Compound; Space group; Case; Theory; Remark; Result
Y3Sc7; C2/m, #12; (100) surface plane, 8.3 Å thick film; HISS; -; work function 3.11 eV
Ga3AlAs2Sb2; Pm; In substituting for Ga (site 3 of 3), 1 in 12; PBEsol; -; substitution energy 0.43 eV
PbFCl-type CeOCl; P4/nmm; -; r²SCAN; -; largest spin moment on one atom 0.972 μB
Na5LiBi2O8; Cmmm, #65; -; PBEsol; doubtful: it relaxed to a cell whose proportions differ from the given one's by over 8%; mean electron mass 0.49 m_e
Cu2Fe2Co2SnGe3; Pmm2; -; PBEsol; -; volume 13.1 Å³/atom
La5AuSn2; Pbam, #55; (010) surface plane, 12.8 Å thick film; WC; -; density of states within about 0.2 eV of the Fermi level 0.844 states/eV per atom
Ge2Mg2S3Te; Cm, #8; -; WC; -; energy of formation -0.77 eV/atom
Li4IrO4; I4/m, #87; (110) surface plane, 10.1 Å thick film; r2SCAN+D3(BJ)-ATM; not the ground state; largest spin moment on one atom 1.438 μB
La4AlSbSeS; P-1, #2; -; r²SCAN; -; energy of formation -1.56 eV/atom
ZrFeSb; P6_3mc, #186; (11-20) surface plane, 10.8 Å thick film; GAM; -; calculated band gap 0.00 eV
HfMoZr4N6; Pm, #6; -; WC; doubtful: it includes the strain energy of another functional's geometry; energy of formation -1.88 eV/atom
CdHgSSe; P3m1, #156; (11-20) surface plane, 4.2 Å thick film; PBEsol; -; "mean distance to the nearest neighbour 2.471 Å; distance between the film's outermost nuclei 2.754 Å; shortest distance between two atoms 2.426 Å"